r2SCAN run on ε1-Cu3Ge finished: magnetization M = 0.00 Bohr magnetons per atom
r2SCAN run on NiSnSb2 in P-1 finished: magnetization M = 0.00 Bohr magnetons per atom
r2SCAN+rVV10 run on C2N2S2Se in Pnma, #62 finished: mass density = 2.44 g/cc, decomposition energy (negative if stable) = 436 meV atom⁻¹, cohesive energy (E_coh) = 4.40 eV/atom
PBEsol run on AlGdGe2Zn in P3m1, #156, (10-12) surface plane finished: surface energy σ = 0.97 J/m²
diffusion Monte Carlo on cohesion (with LDA's fixed nodes, against r2SCAN) run on Rb2B12H12 in Fm-3 finished: DMC correction to the cohesive energy = -0.05 eV/atom
r2SCAN run on GaGe2Y2 in Immm, #71 finished: E_form = -0.80 eV/atom
r2SCAN+rVV10 run on Te4V3 in C2/m, #12 finished: theoretical band gap = 0.00 eV
r2SCAN run on GaPS2Se2 in P222, #16, (011) surface plane (remark: perhaps lowered by a distortion) finished: surface energy σ = 0.25 J/m²
r2SCAN+U run on Mn3O14P4 in P2_1/c, #14 finished: largest atomic magnetic moment = 4.12 μ_B, net magnetization = 0.59 T, energy of the lowest non-ferromagnetic order relative to the ferromagnetic state = 2 meV per magnetic atom
RPBE against the same mixture relaxed again run on güggenite (Cu2MgO3), compare: mixture finished: ΔE_RPBE vs. competing-phase mixture = 41 meV atom⁻¹
r2SCAN run on Hf2Zn3 in Cmcm, (170) surface finished: surface energy σ = 1.70 J/m²
r2SCAN, from the Fermi surface run on BaGeZn in P6_3/mmc, #194 finished: mean free-carrier plasma frequency ω_pl = 1.84 eV